First-principles data

Calculations on interstitial H near the interface of amorphous Al2O3 on SnO(001) (0.0 Å into the SnO from interface 1, bonded to 1 O at charge +1, bonded to 1 Sn at charge -1) with HSE06+D3(BJ) (remark: one site in one model; one charge is only metastable; includes a wider rearrangement of the stack; the H stays a proton, with its electrons on the stack's own atoms; its depth differs with its charge; this method missed its lab check) yield a (+1/0) charge transition level above the VBM of SnO of 2.28 eV, a conduction band minimum of SnO minus the (+1/0) charge transition level of -2.04 eV, a thermodynamic charge-state transition energy (+1/0) measured from the valence band top of amorphous Al₂O₃ of 5.27 eV and a trap level (+1/0) below EC of a-Al₂O₃ of 0.17 eV.